First-principles data

## wurtzite gallium mononitride, complex formed by Be replacing Ga and Be replacing Ga, charge -1, spin 1/2, about Cs symmetry, nucleus: Ga with 4 N at 1.93 to 1.98 Å, 2.88 Å from the atom with the most spin
HSE06 results
⁶⁹Ga quadrupolar coupling constant C$_{Q}$: -11.5 MHz
nuclear quadrupole coupling asymmetry η: 0.71
net unpaired spin inside the atomic Voronoi polyhedron: -0.002 electrons
N$_{s}$↑ − N$_{s}$↓ in the atom's PAW sphere: -0.001 electrons
atomic p spin population ρ$_{p}$ (PAW sphere): -0.003 electrons